Computed values

compound & space group & system & method & remark & result \\
\hline
gaseous SnCl2 & - & name: tin dichloride & r2SCAN-D4//ωB97X-D3(BJ) & not checked against measurements & vertical ionization energy 10.02 eV; adiabatic ionization energy 9.82 eV; vertical electron affinity 1.42 eV; adiabatic electron affinity 1.65 eV; anion vertical detachment energy 1.77 eV \\
the reaction HCO* → CO* + H* on Al/Sc-terminated Al3Sc(111) & - & - & rev-vdW-DF2 & not checked against measurements & reaction energy (each species adsorbed separately) 0.20 eV \\
a-In–Ga–Zn–O with cation ratio In:Ga:Zn = 5:1:6 & - & O atom (bonded to 1 In, 2 Ga and 1 Zn; 2.88 Å from the defect) at an O vacancy holding one H (charge -1; as H on metal; the missing O was bonded to 1 In, 1 Ga and 1 Zn; nearest metals Ga at 1.8 Å, Zn at 2.1 Å, In at 2.7 Å, In at 3.0 Å and Zn at 3.0 Å) & r²SCAN & such values missed their lab check; a learned potential made the glass; it may ionize in a larger cell; metals trap two of the electrons, and in HSE06 such forms are almost never as stable as charge +1; includes a lasting rearrangement of the glass & quadrupole coupling C_Q of ¹⁷O 2.87 MHz; field-gradient asymmetry η 0.43 \\
reaction [Pd(C$_{2}$H$_{3}$N$_{3}$)(H$_{2}$O)$_{3}$]²⁺ ⇌ [Pd(C$_{2}$H$_{3}$N$_{3}$)(OH)(H$_{2}$O)$_{2}$]⁺ + H⁺ in aqueous solution & - & ligand, in any protonation state: 1,2,4-triazole & DLPNO-CCSD(T)/CBS//B3LYP-D4 plus ωB97M-V/SMD solvation with no outer waters and a literature proton hydration energy & the same calculation in ωB97M-V/SMD missed its lab check; the method's mean absolute error on like measurements is 4.4 log units & pKa at 25 °C 0.2 \\
rhombohedral YOF & R-3m & P on Y's site & r²SCAN & - & Bader charge of the P atom (defect charge +2) 3.87 e; Bader charge of the P atom (defect charge 0) 2.31 e \\
GaAs & F-43m & S on As's site at the Ga core of the Lomer edge dislocation, Burgers vector 1/2⟨110⟩, line along ⟨110⟩, glide plane (001), core structure: 5/7 ring, one defect per 16.0 Å of line & r²SCAN & the crystal between the cell's cores is strongly sheared & distance from S to its nearest atom (at the core, charge +1) 2.34 Å; Löwdin charge of S (at the core, charge +1) -0.08 e; distance of its best site from the core's centre (charge +1) 3.5 Å; excess Voronoi volume of its best site in the clean core (charge +1) -6.0 % \\
amorphous Ga2O3 & - & Ga atom (bonded to 4 O; 3.27 Å from the defect) at interstitial H (charge -1; as a hydroxyl; nearest metals Ga at 2.3 Å, Ga at 2.5 Å, Ga at 2.6 Å, Ga at 2.9 Å and Ga at 3.2 Å) & r²SCAN & not checked against measurements; a learned potential made the glass; metals trap two of the electrons, and in HSE06 such forms are almost never as stable as charge +1; includes a lasting rearrangement of the glass; without the cell's charged background, about 0.2 eV higher per unit of positive charge; with the core hole its sign may differ & initial-state Ga 1s binding-energy shift (relative to its element's mean in the defect-free film) 0.16 eV; initial-state Ga 1s binding-energy shift (relative to the same atom without the defect) 0.14 eV \\
B adsorbed on Ni/Si-terminated NiSi(111) & - & axes b < a < c, 1.3 B atoms/nm², most stable site & rev-vdW-DF2 & this method missed its lab check on pure metals & adsorption energy (B taken from gaseous BH3 minus 3/2 H2, negative if exothermic) -1.02 eV \\
the gas-phase ion-pair formation e⁻ + RhCp(CO) → Rh(CO)⁺ + Cp⁻ + e⁻ & - & - & B2GP-PLYP-D3(BJ)//ωB97X-D3(BJ) & not checked against measurements; a ground state's spin is unsure & thermochemical threshold energy at 0 K 9.31 eV \\
aqueous [TeO(HO2)(OH)4]⁻ & - & octahedral, singlet, ligand bound by 1 O, protonated at O; ligand, in any protonation state: peroxide & ωB97M-V/SMD//B3LYP-D4 with 12 explicit outer waters & - & total intrinsic atomic orbital charge on the outer waters -0.17 e \\
dissociation of adsorbed SiCl$_{3}$CH$_{3}$ into adsorbed SiCl$_{2}$CH$_{3}$ and adsorbed Cl on the Si-terminated (021) surface of C49-TiSi$_{2}$ (indexed with a < c < b) & - & - & rev-vdW-DF2 & - & Si-Cl distance in the transition state (breaking bond) 2.33 Å; magnitude of the transition state's imaginary frequency (rigid slab) 73 cm-1; net Bader charge on the adsorbate in the transition state -0.34 e; zero-point correction to the forward barrier -0.02 eV \\
zinc blende AlP & F-43m & Cl-for-P substitution (Cl$_{P}$) & HSE & - & distance from the Cl atom to its nearest neighbour, Al (charge 0) 2.48 Å; displacement of the Cl atom from the lattice site (charge 0) 0.18 Å \\
a 3-layer stack of BN in Ab Bc Ca stacking & - & sites lettered from the bottom, anions in capitals & optB86b-vdW & not checked against measurements & spacing between the facing atomic planes of layers 1 and 2 (from the bottom) 3.259 Å; spacing between the facing atomic planes of layers 2 and 3 (from the bottom) 3.259 Å \\
SiO$_{2}$(101) (α-cristobalite, 4.9 single silanols/nm²) & - & band of the Ru-C stretch of CH bonded to two C and Ru (one mode per cell) at the reacting site after the step O-H* + RuCp2 → O-Ru(C5H5)* + CpH, cell covering 1.6 square nanometres & GGA-PBEsol & not checked against measurements; the product may have lower forms; less sure, as it couples to atoms that were held; rough, from few k-points & infrared intensity (per cell, summed over both in-plane directions) 3.4 km/mol \\
the reaction acac* + O* → CH3C(O)CHC(CH2)O* + OH* on Ru(10-15) & - & acac: acetylacetonate & RPBE//rev-vdW-DF2 & not checked against measurements & reaction energy (each species adsorbed separately) 0.47 eV \\
a-In–Ga–Zn–O with cation ratio In:Ga:Zn = 2:1:1 & - & O atom (bonded to 2 In and 2 Zn; 2.44 Å from the defect) at an O vacancy (charge +2; the missing O was bonded to 2 In, 1 Ga and 1 Zn; nearest metals Zn at 2.2 Å, Ga at 2.4 Å, In at 2.4 Å, In at 2.6 Å and Zn at 3.5 Å) & HSE06 on r2SCAN geometries & such values missed their lab check; a learned potential made the glass & quadrupole coupling C_Q of ¹⁷O 2.37 MHz \\
Ta & Im-3m & - & PBEsol on rescaled r2SCAN geometries & not checked against measurements & bulk ballistic conductance per area at 300 K (along [100]) 1.85 ×10¹⁵ S/m² \\
reaction of the silicon oxynitride model cluster Si(OSiH$_{3}$)(NH$_{2}$)$_{2}$-NHSiH$_{3}$ with aqueous HF$_{2}$⁻ to break the Si–N bond & - & 1 M etchant, 3 more waters treated explicitly, associative channel & ωB97M-V/SMD//B3LYP-D4 & this method missed its lab check; probably overstates the barrier, as another protonated group would leave first; ωB97M-V's Si-N barriers are far below those from measured etch rates & Gibbs energy barrier at 25 °C (largest rise from the reactants or any minimum reached first) 86.9 kJ/mol; log10 of the Eyring rate per bond in s⁻¹ (25 °C, 1 mol/L of etchant) -2.4; log10 of the second-order Eyring rate constant per bond in L mol⁻¹ s⁻¹ (25 °C, dilute limit) 3.7 \\
polar orthorhombic (Pca21) HfO$_{2}$ with Ba on 3.12% of the cation sites and compensating vacancies on 1.56% of the O sites & - & (111) film, +2% epitaxial strain, one Hf$_{31}$BaO$_{63}$ SQS supercell & r2SCAN+rVV10 & not checked against measurements & lattice constant a 5.301 Å; lattice constant b 5.062 Å; lattice constant c 5.101 Å \\
gas-phase electron-impact dissociative ionization MnI(CO)$_{5}$ + e⁻ → CO⁺ + MnI(CO)$_{4}$ + 2e⁻ & - & - & r2SCAN-D4//ωB97X-D3(BJ) & not checked against measurements & thermochemical threshold energy at 0 K 15.27 eV \\
a-In–Ga–Zn–O with cation ratio In:Ga:Zn = 4:2:3 & - & O atom (bonded to 1 Ga and 2 Zn; 3.28 Å from the defect) at an O vacancy holding one H (charge +1; as H on metal; the missing O was bonded to 2 In and 1 Zn; nearest metals In at 2.0 Å, Zn at 2.1 Å, In at 2.1 Å, Ga at 3.5 Å and In at 3.5 Å) & r²SCAN & such values missed their lab check; a learned potential made the glass & quadrupole coupling C_Q of ¹⁷O 4.48 MHz; field-gradient asymmetry η 0.29 \\
amorphous Si$_{3}$N$_{4}$ surface bearing 4.3 fluorine atoms and 4.3 NH groups per square nanometer & - & etch step (*N)SiF3 + HF(g) + HF(g) → *NH + HF(g) + SiF4(g) (HF breaking the last Si-N back bond, with a second HF as the proton's relay; once the site has reacted with 2 HF), four-coordinate Si site, Si-F = 1.57/1.57/1.58 Å and Si-N = 1.68 Å in the initial state, 1.68 Å bond dissociates, 1.16 nm² periodic cell & r2SCAN+rVV10 & this method missed its lab check on barriers; a higher saddle may lie on the way; a lower adsorbed state, with the proton already passed, may exist; its edge-sharing tetrahedra may be unusually reactive; one patch of a glass that a learned potential made; one site of one small amorphous model; the reference surface relaxed to a lower form; the surface is metastable, as it has a lower form & activation barrier (from the adsorbed state) 0.98 eV \\
bilayer of PtSSe (S-Pt-Se from the bottom) on H-MoTe2 with its upper layer shifted 1/6 of the cell's long diagonal from AbA AcB stacking & - & sites lettered from the bottom, anions in capitals, strained to a common lattice, AbA BaC is at 1/3 & r2SCAN+rVV10 & not checked against measurements & energy relative to AbA BaC stacking 60.20 meV per unit cell; interlayer spacing between the facing atomic planes 3.628 Å; electrostatic potential step (vacuum above minus below) 505.4 mV \\
Si–F bond-breaking reaction of SiH(SiH$_{3}$)$_{2}$–F, a cluster model for Si following halogen-based etching, with OH⁻(aq) & - & 1 M etchant, 3 more waters treated explicitly, associative channel & DLPNO-CCSD(T)/CBS//B3LYP-D4 plus ωB97M-V/SMD solvation & this method missed its lab check; rough, as its top isn't a saddle & Gibbs energy barrier at 25 °C (largest rise from the reactants or any minimum reached first) 41.6 kJ/mol; log10 of the Eyring rate per bond in s⁻¹ (25 °C, 1 mol/L of etchant) 5.5 \\